{"formula": "AlN(10-10) with one NH2 on each top Al and one H on each top N", "case": "recoil ejection of Al(NH2) from the surface, 17.25 eV center-of-mass recoil of Al(NH2) along the outward normal, with its Al atom 2.49 Å below the highest atom and 3 Al-N bonds to the substrate, cell area 0.93 nm², T = 0 K, one trajectory", "xc": "r2SCAN molecular dynamics", "force pulling the Al(NH2) back (at 62.3 fs) [eV/Å]": 1.74, "force pulling the Al(NH2) back (at 78.66 fs) [eV/Å]": 0.13, "force pulling the Al(NH2) back (at 94.94 fs) [eV/Å]": -0.13}